Computed values

electron-impact ion-pair formation from gas-phase MoOClI giving MoClI⁺ and O⁻ was studied in B2GP-PLYP-D3(BJ)//ωB97X-D3(BJ) (remark: not checked against measurements), where its thermodynamic energy threshold E$_{thr}$ at 0 K equals 13.74 eV.
Within HSE06, 12.5% Ge-substituted polar orthorhombic ZrO$_2$ (space group Pca21), clustered dopant configuration (cell and ions relaxed to zero stress, Zr$_{28}$Ge$_4$O$_{64}$ cell, single-domain state, 1 along the long axis, 3 along P measured from the fluorite phase) (remark: not checked against measurements) is found to have a stiffness matrix element C11 of 259 GPa, a stiffness matrix element C22 of 383 GPa, a stiffness matrix element C33 of 373 GPa, a stiffness matrix element C23 of 133 GPa, a stiffness matrix element C13 of 66 GPa and a stiffness matrix element C12 of 113 GPa.